First-principles data

Compound; System; Method; Remark; Result
Si(100)-(2×1) surface with every surface dimer terminated by one H per atom; "etch step (*Ge)2(*GeH)SiH + HCl(g) → (*Ge)2SiHCl + *GeH2 (HCl breaking the Si-Ge dimer bond; Ge in place of three of the site's Si neighbours), periodic surface cell, 1.18 nm² in area"; transition-state theory on r²SCAN+rVV10; this method missed its lab check on barriers; "log10 of the reaction rate per free site (s⁻¹) from the gas at 1 Torr and 25 °C -16.4; log10 of the reaction rate per free site (s⁻¹) from the gas at 1 Torr and 250 °C -8.0; log10 of the reaction rate per free site (s⁻¹) from the gas at 1 Torr and 600 °C -3.4; log10 k_ads→TS (s⁻¹) at 25 °C, adsorbed state as reactant -10.2"
SiO2(101) (α-cristobalite) with 4.9 F nm⁻²; ligand transfer F* + SiCl2(CH3)2 → Cl* + SiFCl(CH3)2, which hands Cl to a top Si atom (originally bonded to 3 O and 1 F), periodic surface cell, 1.63 nm² in area; transition-state theory on ωB97M-V//r²SCAN+rVV10; r2SCAN+rVV10 missed its lab check on barriers; "log10 of the reaction rate per free site (s⁻¹) from the gas at 1 Torr and 150 °C -17.8; log10 of the reaction rate per free site (s⁻¹) from the gas at 1 Torr and 250 °C -14.3; log10 of the reaction rate per free site (s⁻¹) from the gas at 1 Torr and 350 °C -11.8; log10 k_ads→TS (s⁻¹) at 150 °C, adsorbed state as reactant -10.8; log10 k_ads→TS (s⁻¹) at 250 °C, adsorbed state as reactant -6.5; log10 k_ads→TS (s⁻¹) at 350 °C, adsorbed state as reactant -3.6"